Computed values

TaGa in Cmcm, orthorhombic was studied in HSE12, where its N(E) within ~0.2 eV of EF equals 0.163 states/eV per atom and its avg. Fermi velocity vF equals 5.723 10⁵ m/s.

SrLiZn2Ga in Imm2 was studied in r2SCAN+SOC, where its N(E) within ~0.2 eV of EF equals 0.486 states/eV per atom.